With r2SCAN, we obtain for hexagonal Pd2Si (space group P-62m, #189) (structure type Fe2P, shear plane (0001), shear direction [-12-10], other σ_ij = 0) a shear modulus (at small strain) of 104 GPa.
Calculations on GeTe (space group R3m) (polar rhombohedral structure, in shear on (0001) along [-12-10], other stresses relaxed) with r2SCAN yield a shear modulus (at small strain) of 18.2 GPa.